{"formula": "TiSe2", "case": "(001) thin film, about 8 Å thick, with sulfur in place of the outermost selenium", "xc": "MGGAC", "EA [eV]": 5.69}
{"formula": "monoclinic Hf4S5SeTe2", "sg": "Pm", "case": "free-standing 2D crystal, 1 layer thick", "xc": "r2SCAN+D3(BJ)", "EA [eV]": 4.85}